Task: estimate the the study of a defect (r2SCAN, against HSE06's band edges) result for interstitial H in Rb2BaPt2(CN)8 [P4/mmm].
Answer: H⁺ interstitial formation energy at the valence band edge -0.06 eV and mid-gap defect formation energy in the most favourable chemical-potential limit 1.33 eV

Task: estimate the r2SCAN+rVV10, against HSE06's band edges result for a H interstitial defect in RuAsTe [P2_1/c].
Answer: H⁺ interstitial formation energy at the valence band edge 0.65 eV

Q: What does r2SCAN+rVV10, against HSE06's band edges give for a H interstitial defect in Be4PoSe3 [Pmn2_1]?
A: The H⁺ interstitial formation energy at the valence band edge is 2.19 eV.

Task: estimate the r2SCAN+rVV10, against HSE06's band edges result for a H interstitial defect in PtGeSe [Pca2_1].
Answer: H⁺ interstitial formation energy at the valence band edge 1.06 eV